First-principles data

When K3ICl4 (P-3m1, no. 164) is calculated with HSE06 hybrid DFT, the computed band gap is 3.11 eV.
We ran HSE06 hybrid DFT on GeP2 (germanium diphosphide) (I-42m, no. 121) and found that its computed band gap is 1.89 eV.